First-principles data

Formula	Case	Functional	Remark	Core-level N 1s binding-energy shift (relative to N bonded to 2 C and W in gaseous W(NtBu)2(NMe2)2) [eV]
(0001) surface of α-quartz (SiO2) with 9.7 geminal silanol groups per nm²	N atom (in C12H31N4W; bonded to 2 C and W) of reacted W(NtBu)2(NMe2)2 (turned into C12H31N4W (with H from the slab, on O)), adsorbed at an areal density of 0.70/nm²	HSE06 ΔSCF on r2SCAN+rVV10 geometries	not checked against measurements; other products may be lower	-0.43